DFT results

formula; space group; method; first-step weight loss due to O2 release [%]
nickel(II) tellurite (NiTeO3); Pnma, No. 62; r2SCAN+U; 13.7
thortveitite-type cobalt(II) pyroarsenate; -; r2SCAN+U; 2.8
trinickel bis(orthophosphate) (Ni3(PO4)2); P21/c, No. 14; r2SCAN+U; 4.4
La2FeAlO6; R-3, No. 148; r2SCAN+U; 5.3